First-principles data

manganese monoxide (space group R3̄m), -1.5% equibiaxial strain in (0001) / DFT (PBEsol) / relative change in the (0001) interplanar spacing: 1.794 %
Sn₆Re₆Lu (space group P6/mmm), -2.4% equibiaxial strain in (0001) / DFT (PBEsol) / relative change in the (0001) interplanar spacing: 1.907 %
Al₄PAs₃ (space group R3m), +1.5% equibiaxial strain in (0001) / DFT (PBEsol) / relative change in the (0001) interplanar spacing: -0.771 %
GaIn₃Te₂S₂ (space group P3m1), +1.5% equibiaxial strain in (0001) / r2SCAN+D3(BJ) / relative change in the (0001) interplanar spacing: -0.959 %
AuCuSn2 (space group P3m1), -1.2% biaxial strain in the (0001) plane / r2SCAN meta-GGA / relative change in the (0001) interplanar spacing: 0.802 %
HgCd₂SeTe₂ (space group P3m1), +1.5% equibiaxial strain in (0001) / r2SCAN meta-GGA / relative change in the (0001) interplanar spacing: -1.261 %
Al₂Sc₃N₅ (space group R3̄m), -1.5% equibiaxial strain in (0001) / DFT (PBE) / relative change in the (0001) interplanar spacing: 0.521 %
HfVS4 (space group P-3m1), -1.2% biaxial strain in the (0001) plane / rev-vdW-DF2 / relative change in the (0001) interplanar spacing: 0.603 %
GeBi₂Sb₂Te₇ (space group P3̄m1), -2.4% equibiaxial strain in (0001) / rev-vdW-DF2 / relative change in the (0001) interplanar spacing: 2.686 %
hcp Tm (space group P63/mmc), +1.5% biaxial strain in the (0001) plane / DFT-LDA / relative change in the (0001) interplanar spacing: -0.317 %
AlIn₂AsSb₂ (space group P3m1), -1.6% equibiaxial strain in (0001) / DFT (PBEsol) / relative change in the (0001) interplanar spacing: 0.993 %
PbIrPAs (space group P3m1), -1% biaxial strain in the (0001) plane / r2SCAN meta-GGA / relative change in the (0001) interplanar spacing: 0.441 %